Calculated properties

Task: estimate the rev-vdW-DF2 result for BSb (boron antimonide) (space group Fmm2, #42) (remark: doubtful).
Answer: lattice constant b 7.843 Å